Q: What does LDA give for neutral nitrogen at an interstitial site in Ag (27-atom host supercell, chemical potentials taken from the elemental phases) (remark: doubtful: it includes the strain energy of another functional's geometry)?
A: The E_f is 2.32 eV.

In the lab, ZnO (P63mc) shows an ionisation energy of 7.4 eV.
Q: What does PBE0@PBE give for the (110) surface of ZnO (F-43m) (6.5 Å film)?
A: The ionization potential (IP) is 7.94 eV.

Q: What does r2SCAN+D4 give for a (110) film of AlP (about 8 Å thick, with Sb for the outermost P)?
A: The electron affinity is 4.19 eV.

Task: estimate the HSE06@PBE result for a Li2PbGeS4(100) slab (I-42m, no. 121) (slab thickness = 6.5 Å).
Answer: electron affinity 4.12 eV